According to r2SCAN, a neutral In-on-Ti antisite in TiPdIn in P6₃/mmc, no. 194 (36-atom cell) has a mean radial displacement of the defect's first coordination shell (positive outward) of 0.046 angstrom and a maximum displacement of a host atom from its unrelaxed position of 0.225 angstrom.

At the SevenNet-l3i5 (machine-learned potential) level, CdHg₄SSe₄ in Imm2, no. 44 shows a ΔE_f of -0.28 eV/atom.

According to PBEsol, Zr₄Se₃S in I4mm, no. 107 has a ΔE_f of -1.37 eV/atom.

At the PET-MAD-S 1.6 (machine-learned potential) level, Nb replacing Si in B20 CoSi (1 in 16) shows a substitutional energy of 1.70 eV.

According to TM, a neutral Ti-on-Nb antisite in Ti₄NbCN₄ in I4/mmm, no. 139 (50-atom cell, from the pure elements) (remark: doubtful: it includes the strain energy of another functional's geometry) has a formation enthalpy of -1.10 eV.

According to LDA, the (001) surface of TiW2 in I4/mmm (9.5 Å film) has a workfunction of 4.36 eV.

At the TM level, Fe substituting for Co (site 1 of 3) in Ir3Co4Ag in P2/m (1 in 16) shows a DOS within ~0.4 eV of E_F of 1.100 states/eV per atom, a spin polarization near E_F of -35.78 %, a total spin magnetic moment of the cell of 34.41 μB and a highest spin moment of any atom of 2.948 μB.

At the HSE06 level, a neutral N monovacancy in Al₃BN₂P₂ in P4̄m2, no. 115 (64-atom cell, from the pure elements) (remark: doubtful: it includes the strain energy of another functional's geometry) shows a formation enthalpy of 5.23 eV.